DFT results

Cr5B3 (chromium boride) (I4/mcm)
functional: DFT-r2SCAN
K_0: 311 GPa